First-principles data

Q: What does GGA-PBEsol give for the band of the symmetric N-C stretch of CH3 bonded to N (3 modes per cell) at the reacting site after the step Ge-H* + Hf(NMe2)4 → Ge-Hf(NMe2)3* + HNMe2 on Ge(111) with each topmost Ge atom capped by a single H (computational cell 1.2 nm² in area) (remark: the product may have lower forms)?
A: The ⟨d⟩ of the stretching bonds is 1.447 Å.

Q: What does LAK on r2SCAN geometries give for an In atom (bonded to 5 O at 2.10 to 2.20 Å) in amorphous In-Zn-O with In:Zn = 1:3 (defect-free quenched configuration #6) (remark: such values missed their lab check, which had only other elements; a learned potential made the glass)?
A: The ¹¹⁵In NQCC (C_Q) is -117 MHz.